Simulation summary

PET-OMat-S (machine-learned potential) run on Zn2Pb2As3P in C2 finished: atomic volume = 26.9 Å³ per atom
SevenNet-0 (machine-learned potential) run on intermetallic Mg4IrCu3 in P4/mmm finished: atomic volume = 15.4 Å³ per atom
r2SCAN run on CaZr2Pt3 in P4/mmm finished: atomic volume = 20.1 Å³ per atom
PET-OMat-S+D3(BJ) (machine-learned potential) run on BiTe2Cl4 in P-1 finished: atomic volume = 32.5 Å³ per atom